Computed values

At the DFT-r2SCAN level, bromine trapped by the aluminum vacancy in AlCo (space group Pm-3m) (Br next to 8 Co and 6 Al) (remark: run without spin, though r2SCAN would give the crystal moments) shows a smallest ħω of the three localized Br modes in a rigid host lattice of 12 meV, a Br vibrational energy ħω (middle of three modes, frozen host lattice) of 12 meV and an energy of the highest of the three local vibrational modes of Br in a frozen host lattice of 12 meV.

According to DFT-HSE06, Sc on Si's site next to interstitial F in 4H-SiC (space group P63mc) (4H polytype, charge -1, spin 1/2, on the quasi-cubic site of Si, about C1 symmetry, nucleus: Sc with 1 F at 2.11 Å and 4 C at 2.11 to 2.26 Å, part of the defect, 2.26 Å from the atom with the most spin) (remark: not checked against measurements; this charge is never the stable one) has a ⁴⁵Sc quadrupolar coupling constant C_Q of 17.5 MHz and an asymmetry parameter of the electric-field-gradient (EFG) tensor of 0.75.

At the DFT-HSE06 level, a boron–beryllium defect pair (B_C–Be_C) in cubic diamond (C) (in its lowest form at each charge) shows an E(0/−1) - E_VBM of 0.69 eV, a linear pressure coefficient of ε(0/-1) − E_VBM of -2 meV/GPa and a rate of change with pressure of E_C − E_T for the (0/-1) level of 7 meV/GPa.

At the ωB97X-D3(BJ) level, gaseous CoCp(C4H6) (name: (butadiene)(cyclopentadienyl)cobalt) shows a zero point energy (ZPE) of 4.764 eV.